First-principles data

We ran r2SCAN+rVV10 on a Cl atom (in Cl3OW; bonded to W) of reacted WOCl4 (split into Cl3OW (on Mo) and Cl (on Mo)) on Mo(110) (clean surface) (adsorption density 0.89 nm⁻²) (remark: other products may be lower) and found that its r(Cl-W) is 2.29 Å and its height h above the top non-H atom of the adsorbate-free slab is 3.9 Å.

When a Cl atom (in ClW; bonded to W) of reacted WCl5 (split into ClW (on Ta) and 4 × Cl (on Ta)) on Ta(110) (clean surface) (adsorption density 0.81 nm⁻²) is calculated with r2SCAN+rVV10 (remark: other products may be lower), the r(Cl-W) is 2.28 Å and the height h above the top non-H atom of the adsorbate-free slab is 3.9 Å.

We ran r2SCAN+rVV10 on a Cl atom (in Cl4W; bonded to W; one of 3 alike) of the adsorbed product of the step WCl5 → WCl4* + Cl* on Pt(111) (clean surface) (adsorption density 0.94 nm⁻²) (remark: the program warned about the relaxation's electronic state; the product may have lower forms) and found that its r(Cl-W) is 2.28 Å and its height h above the top non-H atom of the adsorbate-free slab is 3.2 Å.